Calculated properties

formula, space group, system, theory, result
rhombohedral sodium rubidium thallium fluoride NaRb2TlF6, "R-3, rhombohedral", "biaxial ε∥ = -0.75%, (0001) plane", TM, energy relative to the unstrained structure 0.654 meV per atom; avg. in-plane stress (+ = tension) -0.509 GPa
rhombohedral scandium gallium zinc oxide ScGaZnO4, "R3m, rhombohedral", "biaxial ε∥ = +0.75%, (0001) plane", SevenNet-0+D3(BJ) (machine-learned potential), energy relative to the unstrained structure 1.062 meV per atom; avg. in-plane stress (+ = tension) 1.947 GPa
rhombohedral BaGa intermetallic, "R-3m, rhombohedral", "uniaxial ε_[11-20] = +3%, ε⊥ = 0", HSE06 hybrid DFT, energy relative to the unstrained structure 5.136 meV per atom; applied uniaxial stress (σ > 0 for tension) 1.577 GPa
trigonal sodium calcium lanthanum bromide NaCaLaBr6, "P3, trigonal", "biaxial ε∥ = -2.25%, (11-20) plane", r2SCAN+SOC, energy relative to the unstrained structure 4.562 meV per atom; avg. in-plane stress (+ = tension) -1.133 GPa